Task: estimate the r²SCAN result for Gd4ScN5 in R-3m.
Answer: volume per atom 15 Å³ per atom

Q: What does r²SCAN give for Pb3WO6 in P21/c?
A: The volume per atom is 15 Å³ per atom.